Calculated properties

Formula  Case  Functional  Remark  Result
bare Cu(100)  reaction Hf(NMe2)4 → C8H23HfN4* + H* (by C-H scission; Hf(NMe2)4 = tetrakis(dimethylamido)hafnium) at a full inhibitor layer of butanethiol (bound by BuSH → C4H9S* + ½ H2; 5.9 per nm²), less one molecule per cell,, 1.01 nm² cell, gas at 10 Pa  transition-state theory on r2SCAN+rVV10  not checked against measurements; a higher saddle may lie on the way; a product has no bond to the surface, and might desorb; the reference layer relaxed to a lower form; with estimated vibrations  lg(r_net / s⁻¹) per site, competing pathways excluded, T = 150 °C -35.0; lg(r_net / s⁻¹) per site, competing pathways excluded, T = 250 °C -29.3; lg(r_net / s⁻¹) per site, competing pathways excluded, T = 350 °C -25.5
disordered RuO2 adlayer on Ru(0001) with surface OH coverage of 3.8 per nm² (model of native RuOx on Ru)  reaction O-H* + Hf(NMe2)4 → O-Hf(NMe2)3* + HNMe2 (Hf(NMe2)4 = tetrakis(dimethylamido)hafnium) at a full inhibitor layer of pyridine (bound by pyridine → pyridine*; 1.9 per nm²), less one molecule per cell,, 1.57 nm² cell, gas at 10 Pa  transition-state theory on r2SCAN+rVV10  not checked against measurements; from a constrained structure, not a true saddle; one patch of a glass that a learned potential made; with estimated vibrations  lg(r_net / s⁻¹) per site, competing pathways excluded, T = 150 °C 4.1; lg(r_net / s⁻¹) per site, competing pathways excluded, T = 250 °C 4.1; lg(r_net / s⁻¹) per site, competing pathways excluded, T = 350 °C 4.0
amorphous HfO2 surface with an OH density of 6.7 nm⁻²  reaction [C6H5FN]* + HfCl4 → Cl* + [C6H5FN]HfCl3 at a full inhibitor layer of FC6H4NH2 (bound by FC6H4NH2 + OH* → C6H5NF* + H2O; 3.3 per nm²), 1.19 nm² cell, gas at 10 Pa  transition-state theory on HSE06-D3(BJ)//r2SCAN+rVV10  not checked against measurements; from a constrained structure, not a true saddle; in the adsorbed product the ligand only bridges to the surface; one patch of a glass that a learned potential made; the constraint may raise the top; with estimated vibrations  lg(r_net / s⁻¹) per site, competing pathways excluded, T = 150 °C 0.1; lg(r_net / s⁻¹) per site, competing pathways excluded, T = 250 °C -0.1; lg(r_net / s⁻¹) per site, competing pathways excluded, T = 350 °C -0.3
pristine amorphous Al2O3  reaction [C6H5N]H* + Ru(EtCp)2 → [C6H5N]Ru(EtCp)* + EtCpH (Ru(EtCp)2 = bis(ethylcyclopentadienyl)ruthenium) at a full inhibitor layer of aniline (bound by aniline → C6H6N* + H*; 2.7 per nm²), 1.11 nm² cell, gas at 10 Pa  transition-state theory on ωB97M-V//r2SCAN+rVV10  not checked against measurements; an unconfirmed saddle; one patch of a glass that a learned potential made; the separated products may be too high; with estimated vibrations  lg(r_net / s⁻¹) per site, competing pathways excluded, T = 150 °C -36.4; lg(r_net / s⁻¹) per site, competing pathways excluded, T = 250 °C -27.2; lg(r_net / s⁻¹) per site, competing pathways excluded, T = 350 °C -22.8
bare Ru(0001)  reaction [C6H6N]* + HfCp2Me2 → Me* + [C6H6N]Hf(C5H5)2Me* (HfCp2Me2 = bis(cyclopentadienyl)dimethylhafnium) at a full inhibitor layer of aniline (bound by aniline → C6H6N* + ½ H2; 1.9 per nm²), 1.57 nm² cell, gas at 10 Pa  transition-state theory on r2SCAN+rVV10  not checked against measurements; from a constrained structure, not a true saddle; the product can fall back, so it assumes a further step that takes 1 s; with estimated vibrations  lg(r_net / s⁻¹) per site, competing pathways excluded, T = 150 °C 4.0; lg(r_net / s⁻¹) per site, competing pathways excluded, T = 250 °C 1.0; lg(r_net / s⁻¹) per site, competing pathways excluded, T = 350 °C -1.5
Si0.5Ge0.5(100) with Si–Ge dimers each carrying OH on the Si and H on the Ge, the OH alternating sides along the row  reaction O-[C3H9Si]* + Ru(EtCp)2 → O-Ru(EtCp)* + [C3H9Si]EtCp (Ru(EtCp)2 = bis(ethylcyclopentadienyl)ruthenium) at a full inhibitor layer of (dimethylamino)trimethylsilane (bound by SiMe3(NMe2) + H* → SiC3H9* + C2H7N; 3.3 per nm²), 1.22 nm² cell, gas at 10 Pa  transition-state theory on optB88-vdW//r2SCAN+rVV10  not checked against measurements; from a constrained structure, not a true saddle; one random arrangement of the alloy; the final products' energy is unknown; with estimated vibrations  lg(r_net / s⁻¹) per site, competing pathways excluded, T = 150 °C -70.6; lg(r_net / s⁻¹) per site, competing pathways excluded, T = 250 °C -57.3; lg(r_net / s⁻¹) per site, competing pathways excluded, T = 350 °C -48.2
bare Pt(111) slab  reaction Ru(tmm)(CO)3 → C7H5O3Ru* + H* (by C-H scission; Ru(tmm)(CO)3 = tricarbonyl(trimethylenemethane)ruthenium) at a full inhibitor layer of butanal (bound by butanal → C4H7O* + ½ H2; 5.4 per nm²), 1.67 nm² cell, gas at 10 Pa  transition-state theory on r2SCAN+rVV10  not checked against measurements; a higher saddle may lie on the way; an unconfirmed saddle; assumes that the H is carried off; the inhibitors move aside, over an unknown barrier; the reference layer relaxed to a lower form; with estimated vibrations  lg(r_net / s⁻¹) per site, competing pathways excluded, T = 150 °C -33.0; lg(r_net / s⁻¹) per site, competing pathways excluded, T = 250 °C -27.1; lg(r_net / s⁻¹) per site, competing pathways excluded, T = 350 °C -23.0
fully H-covered 4H-SiC(0001) with one adatom on each top Si site  reaction Si-H* + MoF6 → Si-MoF5* + HF, 0.98 nm² cell, gas at 10 Pa  transition-state theory on optB88-vdW//r2SCAN+rVV10  r2SCAN+rVV10 missed its lab check on sticking probabilities; an electron probably moves on adsorption; its electronic state is in doubt; on the hexagonally stacked one of this polytype's two terraces; with estimated vibrations  lg(r_net / s⁻¹) per site, competing pathways excluded, T = 150 °C -27.1; lg(r_net / s⁻¹) per site, competing pathways excluded, T = 250 °C -21.9; lg(r_net / s⁻¹) per site, competing pathways excluded, T = 350 °C -18.4; lg(r_net / s⁻¹) per site, competing pathways excluded, T = 450 °C -15.8
TiN(100) (clean surface)  reaction [C3H7O]* + Ru(tmm)(CO)3 → [C3H7O]Ru(tmm)(CO)2* + CO (Ru(tmm)(CO)3 = tricarbonyl(trimethylenemethane)ruthenium) at a full inhibitor layer of isopropanol (bound by iPrOH → C3H7O* + ½ H2; 5.0 per nm²), less one molecule per cell,, 1.78 nm² cell, gas at 10 Pa  transition-state theory on rev-vdW-DF2//r2SCAN+rVV10  not checked against measurements; from a constrained structure, not a true saddle; its electronic state is in doubt; other bonds change too; the final products' energy is unknown; with estimated vibrations  lg(r_net / s⁻¹) per site, competing pathways excluded, T = 150 °C -42.3; lg(r_net / s⁻¹) per site, competing pathways excluded, T = 250 °C -34.7; lg(r_net / s⁻¹) per site, competing pathways excluded, T = 350 °C -29.5
β-Si3N4(0001) with 6.0 Cl and 6.0 NH per nm²  reaction N-H* + RuO4 → N-RuO3(OH)*, 1.50 nm² cell, gas at 10 Pa  transition-state theory on rev-vdW-DF2//r2SCAN+rVV10  this method missed its lab check on sticking probabilities; the product can fall back, so it assumes a further step that takes 1 s; with estimated vibrations  lg(r_net / s⁻¹) per site, competing pathways excluded, T = 150 °C -45.1; lg(r_net / s⁻¹) per site, competing pathways excluded, T = 250 °C -38.8; lg(r_net / s⁻¹) per site, competing pathways excluded, T = 350 °C -34.4; lg(r_net / s⁻¹) per site, competing pathways excluded, T = 450 °C -31.3
Mo native oxide, modeled as a-MoO3 with 4.1 OH/nm²  reaction O-H* + Ru(PhEt)(Et-chd) → O-Ru(Et-chd)(PhEt·H)* (Ru(PhEt)(Et-chd) = (1-ethyl-1,4-cyclohexadiene)(ethylbenzene)ruthenium), 1.46 nm² cell, gas at 10 Pa  transition-state theory on HSE06-D3(BJ)//r2SCAN+rVV10  r2SCAN+rVV10 missed its lab check on sticking probabilities; a higher saddle may lie on the way; a lower path may exist; one patch of a glass that a learned potential made; the product can fall back, so it assumes a further step that takes 1 s; with estimated vibrations  lg(r_net / s⁻¹) per site, competing pathways excluded, T = 150 °C -9.9; lg(r_net / s⁻¹) per site, competing pathways excluded, T = 250 °C -8.1; lg(r_net / s⁻¹) per site, competing pathways excluded, T = 350 °C -6.9; lg(r_net / s⁻¹) per site, competing pathways excluded, T = 450 °C -7.0
bare W(110) slab  reaction Hf(MeCp)2Me2 → C14H19Hf* + H* (by C-H scission; Hf(MeCp)2Me2 = dimethylbis(methylcyclopentadienyl)hafnium) at a full inhibitor layer of bis(dimethylamino)dimethylsilane (bound by SiMe2(NMe2)2 → SiC4H12N* + C2H6N*; 1.3 per nm²), 1.48 nm² cell, gas at 10 Pa  transition-state theory on optB88-vdW//r2SCAN+rVV10  not checked against measurements; assumes that the H is carried off; the inhibitors move aside, over an unknown barrier; with estimated vibrations  lg(r_net / s⁻¹) per site, competing pathways excluded, T = 150 °C -9.6; lg(r_net / s⁻¹) per site, competing pathways excluded, T = 250 °C -8.4; lg(r_net / s⁻¹) per site, competing pathways excluded, T = 350 °C -7.5
hydroxylated monoclinic ZrO2(-111), with 4.5 bridging OH per nm², carrying the product of O-H* + MoCp2H2 → O-MoH2(C5H5)* + CpH  reaction MoH2(C5H5)* + H2 → MoH3* + CpH, 1.33 nm² cell, gas at 10 Pa  transition-state theory on ωB97M-V//r2SCAN+rVV10  not checked against measurements; the saddle covers only part of the step  lg(r_net / s⁻¹) per site, competing pathways excluded, T = 150 °C -12.1; lg(r_net / s⁻¹) per site, competing pathways excluded, T = 250 °C -8.4; lg(r_net / s⁻¹) per site, competing pathways excluded, T = 350 °C -5.9; lg(r_net / s⁻¹) per site, competing pathways excluded, T = 450 °C -4.2
bare Mo(110) slab  reaction C2H5S* → C2H5* + S* at a full inhibitor layer of ethanethiol (bound by EtSH → C2H5S* + ½ H2; 5.9 per nm²), 1.54 nm² cell  transition-state theory on optB88-vdW//r2SCAN+rVV10  r2SCAN+rVV10 missed its lab check on layers' densities and losses; the loss may only thin the layer; the product can fall back, so it assumes a further step that takes 1 s; the products may lie far above their lowest places; with estimated vibrations  lg(r_net / s⁻¹) per site, competing pathways excluded, T = 150 °C -1.8; lg(r_net / s⁻¹) per site, competing pathways excluded, T = 250 °C -1.5; lg(r_net / s⁻¹) per site, competing pathways excluded, T = 350 °C -1.3; lg(r_net / s⁻¹) per site, competing pathways excluded, T = 450 °C -1.1
amorphous SiO2 surface with an OH density of 4.1 nm⁻²  reaction O-[C3H9Si]* + Ir(MeCp)(chd) → O-Ir(chd)* + [C3H9Si]MeCp (Ir(MeCp)(chd) = (1,3-cyclohexadiene)(methylcyclopentadienyl)iridium) at a full inhibitor layer of (dimethylamino)trimethylsilane (bound by SiMe3(NMe2) + H* → SiC3H9* + C2H7N; 2.8 per nm²), less one molecule per cell,, 1.45 nm² cell, gas at 10 Pa  transition-state theory on optB88-vdW//r2SCAN+rVV10  not checked against measurements; from a constrained structure, not a true saddle; one patch of a glass that a learned potential made; the final products' energy is unknown; the slab has a lower form; with estimated vibrations  lg(r_net / s⁻¹) per site, competing pathways excluded, T = 150 °C -31.5; lg(r_net / s⁻¹) per site, competing pathways excluded, T = 250 °C -25.9; lg(r_net / s⁻¹) per site, competing pathways excluded, T = 350 °C -22.0
wz-CoO(0001) with 5.7 bridging OH nm⁻², as a model of the native oxide on cobalt  reaction O-H* + Ru(EtCp)2 → O-Ru(EtCp)* + EtCpH (Ru(EtCp)2 = bis(ethylcyclopentadienyl)ruthenium) at a full inhibitor layer of 3-hexyne (bound by hexyne + H* → C6H11*; 2.8 per nm²), 1.40 nm² cell, gas at 10 Pa  transition-state theory on rev-vdW-DF2//r2SCAN+rVV10  not checked against measurements; from a constrained structure, not a true saddle; the final products' energy is unknown; this method nearly closes the oxide's gap; with estimated vibrations  lg(r_net / s⁻¹) per site, competing pathways excluded, T = 150 °C -75.6; lg(r_net / s⁻¹) per site, competing pathways excluded, T = 250 °C -61.3; lg(r_net / s⁻¹) per site, competing pathways excluded, T = 350 °C -51.6
Si(110) slab with one H adsorbed on each Si atom of the top layer  reaction Si-H* + Hf(NEtMe)4 → Si-NEtMe* + HfH(NEtMe)3 (Hf(NEtMe)4 = tetrakis(ethylmethylamido)hafnium), 1.25 nm² cell, gas at 10 Pa  transition-state theory on HSE06-D3(BJ)//r2SCAN+rVV10  r2SCAN+rVV10 missed its lab check on sticking probabilities; crowded by its periodic images; from a constrained structure, not a true saddle; with estimated vibrations  lg(r_net / s⁻¹) per site, competing pathways excluded, T = 150 °C -9.5; lg(r_net / s⁻¹) per site, competing pathways excluded, T = 250 °C -8.2; lg(r_net / s⁻¹) per site, competing pathways excluded, T = 350 °C -7.4; lg(r_net / s⁻¹) per site, competing pathways excluded, T = 450 °C -6.7
amorphous TiO2 with 4.1 OH per nm², carrying the product of O-H* + Ru(chd)(CO)3 → O-Ru(CO)3(chd·H)*  reaction Ru(CO)3(chd·H)* + H2 → RuH(CO)3* + chd·H2, 1.46 nm² cell, gas at 10 Pa  transition-state theory on HSE06-D3(BJ)//r2SCAN+rVV10  not checked against measurements; one patch of a glass that a learned potential made  lg(r_net / s⁻¹) per site, competing pathways excluded, T = 150 °C -7.0; lg(r_net / s⁻¹) per site, competing pathways excluded, T = 250 °C -5.0; lg(r_net / s⁻¹) per site, competing pathways excluded, T = 350 °C -3.7; lg(r_net / s⁻¹) per site, competing pathways excluded, T = 450 °C -2.7
bare Co(0001) slab  reaction [C5H14NSi]* + CoCp(CO)2 → C5H5* + [C5H14NSi]Co(CO)2* (CoCp(CO)2 = dicarbonyl(cyclopentadienyl)cobalt) at a full inhibitor layer of (dimethylamino)trimethylsilane (bound by SiMe3(NMe2) → SiC5H14N* + ½ H2; 2.0 per nm²), 1.47 nm² cell, gas at 10 Pa  transition-state theory on r2SCAN+rVV10  not checked against measurements; from a constrained structure, not a true saddle; with estimated vibrations  lg(r_net / s⁻¹) per site, competing pathways excluded, T = 150 °C -20.1; lg(r_net / s⁻¹) per site, competing pathways excluded, T = 250 °C -13.8; lg(r_net / s⁻¹) per site, competing pathways excluded, T = 350 °C -9.8
pristine cubic TaN(100), distorted  reaction MoO2Cl2 → MoO2Cl* + Cl* at a full inhibitor layer of bis(dimethylamino)dimethylsilane (bound by SiMe2(NMe2)2 → SiC4H12N* + C2H6N*; 1.3 per nm²), 1.54 nm² cell, gas at 10 Pa  transition-state theory on r2SCAN+rVV10  not checked against measurements; from a constrained structure, not a true saddle; its electronic state is in doubt; the ideal slab's distortion is peculiar to this cell; with estimated vibrations  lg(r_net / s⁻¹) per site, competing pathways excluded, T = 250 °C 4.2; lg(r_net / s⁻¹) per site, competing pathways excluded, T = 400 °C 4.2; lg(r_net / s⁻¹) per site, competing pathways excluded, T = 550 °C 4.1
bare Ir(111)  reaction MoO2Cl2 → MoO2Cl* + Cl* at a full inhibitor layer of aniline (bound by aniline → aniline*; 1.3 per nm²), less one molecule per cell,, 1.59 nm² cell, gas at 10 Pa  transition-state theory on r2SCAN+rVV10  not checked against measurements; an unconfirmed saddle; the product can fall back, so it assumes a further step that takes 1 s; with estimated vibrations  lg(r_net / s⁻¹) per site, competing pathways excluded, T = 250 °C 2.6; lg(r_net / s⁻¹) per site, competing pathways excluded, T = 400 °C 2.2; lg(r_net / s⁻¹) per site, competing pathways excluded, T = 550 °C 1.9